Computed values

HSE06 on r²SCAN geometries predicts that an H atom (neighbours Zn at 1.69 Å (which has 3 O), In at 2.10 Å (4 O); nearest O at 2.75 and 2.83 Å) at an O vacancy holding one H (charge 0; as H on metal; the missing O was bonded to 2 In, 1 Ga and 1 Zn; nearest metals Zn at 2.1 Å, In at 2.2 Å, In at 2.2 Å, Ga at 2.2 Å and Zn at 3.4 Å) in amorphous In-Ga-Zn-O (In:Ga:Zn = 2:1:3) (remark: a learned potential made the glass; this form is never the stable one in HSE06) has an integrated s spin density within the atom's PAW sphere of 0.032 electrons.
rev-vdW-DF2 predicts that Rh 3-mer on clean Si(100) reconstructed p(2×2) with buckled dimers (lowest-energy structure found, surface reactions included) (remark: the same calculation in r2SCAN+rVV10 missed its lab check; an atom lies within the surface; it reacts with the surface, and a lower structure may well be missing) has a binding energy per atom relative to isolated adatoms (positive = bound) of 0.76 eV, an E_form per atom (vs. bulk metal) of -0.23 eV and an E_bind per atom, free-atom reference (positive = stable) of 6.34 eV.
r²SCAN with HSE06 band edges gives the point defect Pt_Ga in β-gallia (C2/m) (4i Wyckoff site, 6 O neighbours, mean distance 2.00 Å) (remark: a further charge may be stable) a lower limit of the stable charge states of 0.00 e.
rev-vdW-DF2//r²SCAN+rVV10 predicts that NH₂ on mono-Cl-terminated Ge(100)-(2×1), both dimer atoms carrying one Cl each (coverage 0.78 per nm², reacted: its N on 2 Ge, inserted into a surface bond, and in the surface 1 Ge-Ge bond opened) (remark: not checked against measurements; electrons probably enter the slab's conduction band, so it's sensitive to the cell and method; other products may be lower) has an energy change on reactive adsorption of the gas-phase molecule (negative if exothermic) of -2.24 eV.